Simulation summary

- H2 adsorbed on Mo/Si-terminated tetragonal MoSi2(110): detailed balance with unit sticking on rev-vdW-DF2 (remark: this method missed its lab check on binding energies) log₁₀ of the desorption rate coefficient in s⁻¹ at 200 °C 8.6, log₁₀ of the desorption rate coefficient in s⁻¹ at 300 °C 9.6, log₁₀ of the desorption rate coefficient in s⁻¹ at 400 °C 10.3
- gaseous MoH6, name: molybdenum hexahydride: ωB97X-D3(BJ) ZPE 1.231 eV, lowest normal-mode frequency (harmonic) 714 cm^-1, ω_max (harmonic) 2153 cm^-1
- interstitial Zn in amorphous Ta2N, relaxed from the largest voids, mean over sites: r²SCAN (remark: a learned potential made the glass) electrons lost by Zn at its resting site (Bader analysis) -0.52 e, QTAIM atomic volume of Zn at the equilibrium position 14.9 Å^3, magnetic moment of Zn at rest 0.0 μ_B, shortest interatomic distance from Zn after relaxation 2.36 Å
- tausonite (SrTiO3), antimony at the titanium position (Sb_{Ti}): r²SCAN with HSE06 band edges + a hydrogenic model with r²SCAN's band mass (remark: the host's gap is unsure; this method missed its lab check) charge-state transition level (0/+) referenced to the VBM 3.33 eV, charge-state transition level (0/+) under the CBM 0.00 eV
- amorphous In-Ga-Zn oxide (In:Ga:Zn = 4:2:3), In atom (bonded to 6 O; 3.67 Å from the defect) at interstitial H (charge +1; as a hydroxyl; nearest metals Zn at 2.3 Å, In at 2.6 Å, In at 2.6 Å, Zn at 2.6 Å and In at 3.0 Å): r²SCAN (remark: not checked against measurements; a learned potential made the glass; the structure isn't a minimum in HSE06; includes a lasting rearrangement of the glass; without the cell's charged background, about 0.2 eV higher per unit of positive charge; with the core hole its sign may differ) initial-state indium 1s core-electron binding energy minus its mean value in the film without defects -0.19 eV, initial-state In 1s core-level binding energy shift relative to the same atom in the defect-free structure -0.06 eV
- dissociation of adsorbed SiHCl into adsorbed SiH and an adsorbed Cl atom on Si-terminated MnP-type RhSi(011) (axes b < a < c): RPBE//rev-vdW-DF2 activation energy (E_a) relative to the adsorbed reactant state 0.35 eV
- alpha-quartz SiO2, yttrium at the silicon position (Y_{Si}), net spin 2 μB at charge +1 and 1 μB at charge 0: r²SCAN (remark: it has rearranged away from the named sites; the same atoms are lower as another defect) ΔQ (+1/0) 6.44 amu^½ Å, max. atomic displacement, +1/0 0.50 Å
- gaseous TiF(OH)2, name: fluorodihydroxotitanium: ωB97M-V without VV10//ωB97X-D3(BJ) molecular dipole moment 2.96 D
- the reaction Al(CH3)2Cl* → Al(CH3)Cl* + CH3* on Mo(111): harmonic transition-state theory on RPBE//rev-vdW-DF2 log10 of the forward rate coefficient in s⁻¹ at 200 °C 6.4, log10 of the forward rate coefficient in s⁻¹ at 300 °C 7.4, log10 of the forward rate coefficient in s⁻¹ at 400 °C 8.1, log10 of the reverse rate coefficient in s⁻¹ per surface site at 300 °C, for unit coverages of the reacting species 8.1, log10 γ at 300 °C, γ = reaction probability per gas-surface collision 0.0
- gas-phase dissociative electron attachment e⁻ + IrCp(CO)(NCMe) → IrCp(CO)⁻ + MeCN, NCMe: acetonitrile: B2GP-PLYP-D3(BJ)//ωB97X-D3(BJ) (remark: not checked against measurements) thermodynamic energy threshold E_thr at 0 K 0.11 eV
- gas-phase dissociation W(iPr)Cl5⁺ (rearranged) → W(iPr)Cl4⁺ + Cl: ωB97M-V//ωB97X-D3(BJ) (remark: not checked against measurements; a ground state's spin is unsure) ΔE_diss(0 K) 2.96 eV
- β-Ga2O3 (C2/m) with Zr on 2.5% of the Ga sites (9.5×10²⁰ cm⁻³), periodic array of neutral dopants, site beside 6 O, at the undoped r2SCAN lattice, no spin-orbit coupling: LAK on r²SCAN geometries (remark: the same calculation in HSE06 missed its lab check) Burstein–Moss shift ΔE_BM (undoped host, rigid bands, same electron concentration) 1.027 eV, electron effective mass from the plasma frequency (undoped host, rigid bands, same n) 0.427 m_0, ħω_p (unscreened, undoped host in the RBA, equal electron density) 1.75 eV
- TaNiB2 [Pnma], r2SCAN structure, axes b < a < c: HSE06 (ρ₀λ)_a, constant mean free path 14.8 ×10⁻¹⁶ Ω m², product of bulk resistivity and electron mean free path for current along b, with constant mean free path 20.2 ×10⁻¹⁶ Ω m², (ρ₀λ)_c, constant mean free path 46.6 ×10⁻¹⁶ Ω m², product of bulk resistivity and electron mean free path ρ_0λ (constant λ, conductivity averaged over directions) 21.6 ×10⁻¹⁶ Ω m²
- low-density amorphous structure of InGaZnO4 at 5.24 grams per cubic centimetre, O atom (bonded to 2 Ga and 1 Zn at 1.82 to 2.07 Å), defect-free, quenched sample 4: LAK on r²SCAN geometries (remark: such values missed their lab check; a learned potential made the glass) ¹⁷O NMR quadrupolar coupling parameter C_Q 3.23 MHz
- SiClF3 adsorbed on Si-terminated tetragonal WSi2(112): rev-vdW-DF2 zero-point energy change on adsorption (ΔZPE) 0.02 eV, q_ads (Bader) -0.05 e, work-function difference between the surface with and without the adsorbate, one adsorbate per 1.24 nm² 0.04 eV, ω_max of the adsorbate (harmonic) 960 cm^-1
- C substitution for Si at the (131) TB of C54 TiSi2, one solute atom per 0.73 nm², with a the shortest axis and c the longest: PBEsol (remark: not checked against measurements) change in Griffith work of interfacial separation per solute atom (Rice-Wang, negative if embrittling), solute kept at the site where cleavage finds it -0.03 eV
- gas-phase reaction Si(iBu)Cl3 → SiHCl3 + Me2C=CH2: CCSD(T)//PBE0-D3(BJ) (remark: not checked against measurements) molar enthalpy of reaction, Δ_rH_m, at 298 K 123.2 kJ/mol
- Si–N bond cleavage by aqueous HF2⁻ in the silicon nitride cluster model SiF3-NHSi(OH)3, 3 further explicit waters, etchant at 1 mol/L, associative path: LC-ωPBE-D3(BJ)/SMD//B3LYP-D4 (remark: this method missed its lab check; the change with temperature is unreliable; ωB97M-V's Si-N barriers are far below those from measured etch rates) common logarithm of the transition-state theory (TST) rate per bond per second in 1 molar etchant at 80 °C 8.0
- Ir [Fm-3m], vacancy-mediated jump of one Ru solute atom into an adjacent vacant Ir site, 2.72 Å jump with fractional vector 0, 0.5, 0.5: r²SCAN + a wind-force scattering model (remark: this method missed its lab check; not relaxed in its magnetic state; its sign is often wrong in transition metals) electron-wind parameter K = ρZ_wind for I ∥ jump vector, counted negative when the wind drives the atom along the electron flow 36 μΩ-cm
- hydroxylated w-ZnO(0001) with a bridging OH coverage of 5.6 nm⁻², O atom (in C2H5O3Zn; bonded to 2 O) of the adsorbed product of the step O-ZnEt* + O3 → O-Zn(OOOEt)* (earlier: ZnEt2 binds at O-H and loses Et as C2H6), coverage 0.92 per nm²: r²SCAN ΔSCF on r²SCAN+rVV10 geometries (remark: its lab check passed, but had no case like this; the slab has an unscreened polarization field; the product may have lower forms; less sure, as electrons probably drifted into a level that the hole pulls down) final-state contribution to the O 1s core-level shift relative to the substrate peak 0.89 eV
- gaseous CoBr, name: cobalt monobromide: CCSD(T)//ωB97X-D3(BJ) (remark: not checked against measurements) IE_ad 8.53 eV, vertical first electron affinity 1.44 eV
- amorphous In2O3, O atom (bonded to 3 In; 2.10 Å from the defect) at an O vacancy (charge +2; the missing O was bonded to 3 In; nearest metals In at 2.2 Å, In at 2.4 Å, In at 2.6 Å, In at 3.2 Å and In at 3.6 Å): LAK on r²SCAN geometries (remark: such values missed their lab check; a learned potential made the glass) ¹⁷O NMR quadrupolar coupling parameter C_Q -3.81 MHz
- Al on Ga's site with added F near the interface of amorphous SiO2 on amorphous InGaZnO4 (model 2), 4.1 Å into the amorphous InGaZnO4 from interface 1: r²SCAN (remark: one site in one model; the glass itself may hold the carrier; includes a wider rearrangement of the stack; the same calculation in HSE06 missed its lab check) thermodynamic charge-state transition energy (+1/-1) measured from the valence band top of amorphous InGaZnO4 0.20 eV
- aqueous cleavage of the Hf-O bond of Hf(OH)3-OSi(OH)3 (a cluster model of a silicate of Hf) by water, 3 further explicit waters, in pure water, hydrolysis: PBE0-D3(BJ)/SMD//B3LYP-D4 (remark: this method missed its lab check; the metal has fewer neighbors than in many solids, so may react far more easily than its film; the metal may hold too few waters; ωB97M-V's barriers on metals are below measured ones; forms with a further bridge, which can be much lower, were left out) Gibbs free energy of activation ΔG‡ at 25 °C for the greatest climb from the reactants or any previously reached minimum 43.6 kJ/mol, log10 k (Eyring, per bond, k in s⁻¹, 25 °C, pure water) 5.2
- bare CoSi2(111), ending in a Si-Co-Si trilayer, C atom (bonded to H, 2 C and Mg; one of 3 alike) of intact adsorbed MgCp2, coverage 0.91 per nm²: RPBE ΔSCF on r²SCAN+rVV10 geometries (remark: its lab check passed, but had no case like this; partly dissociated, with a bond stretched by over 18%) C 1s core-electron binding energy (CEBE) from E_F on a scale anchored to one measured line 284.53 eV
- the (011) surface of polar orthorhombic (Pca21) HfO2, polar axis c, with water at a chemical potential of -1.5 eV from a free molecule's energy at 0 K, lowest termination found, mean of both sides, with H⁺ taken off on the polarization's positive face and H⁺ added on its negative one: r²SCAN+rVV10 (remark: not checked against measurements) water coverage 5.4 H2O per nm²
- uncovered Ru(0001) compared with a SiOCH surrogate, methylated amorphous SiO2 carrying 2.8 Si-bound CH3 and 1.4 OH per nm², initial uptake of bis(ethylcyclopentadienyl)ruthenium after the inhibitor diethyl disulfide (100 Pa; a layer with a one-molecule gap in each cell wherever it stays), precursor at 10 Pa: transition-state theory on rev-vdW-DF2//r²SCAN+rVV10 (no better than guessing on published processes) (remark: this method missed its lab check on sticking probabilities; first steps on ideal surfaces, not a film's selectivity; one patch of a glass that a learned potential made; the slab may have a lower form; this approach missed its lab check on selectivity; uptake on Ru(0001) is rough; uptake on SiOCH may be too high) log10 of the Ru(0001)/SiOCH uptake rate ratio at 250 °C 17.7, log10 of the Ru(0001)/SiOCH uptake rate ratio at 350 °C 14.8
- α-GaN, interstitial cobalt atom (Co_{i}): DD-RSH-CAM (remark: a lower state may be missing; a further charge may be stable; this method missed its lab check) highest stable charge q 2 e, lowest stable charge state 0.00 e
- gas-phase dissociative ionization e⁻ + As(iPr)Cl2 → AsCl2⁺ + iPr + 2 e⁻: CCSD(T)//ωB97X-D3(BJ) (remark: not checked against measurements) thermodynamic energy threshold E_thr at 0 K 11.18 eV
- the gas-phase dissociative ionization e⁻ + C6F12O → (CF3)2CFCO + C2F5⁺ + 2 e⁻, parent molecule: perfluoro(2-methyl-3-pentanone): B2GP-PLYP-D3(BJ)//ωB97X-D3(BJ) (remark: this method's mean absolute error is over its lab check's limit) thermodynamic energy threshold E_thr at 0 K 12.45 eV
- wurtzite AlN with Mg on 16.7% of the cation sites and Zr on 16.7% of the cation sites, (0001) film at +1% biaxial strain, one quasi-random Al32Mg8Zr8N48 cell: LDA (remark: the same calculation in HSE06 missed its lab check) calculated VBM–CBM gap (counting any defect levels) 1.9 eV
- reaction AlH(CH3)2* → AlH(CH3)* + CH3* on Al-terminated θ-CuAl2(001) precovered with 15.7 Al per nm², 1.46 nm² cell: rev-vdW-DF2 (remark: this method missed its lab check on clean surfaces' barriers) activation energy (E_a) relative to the adsorbed reactant state 0.37 eV, transition-state energy relative to the separately adsorbed products 0.52 eV, E_a,app (from the gas-phase reactant) -1.01 eV, transition-state destabilization relative to the clean surface, both energies referenced to the gas (positive = less stable) 0.35 eV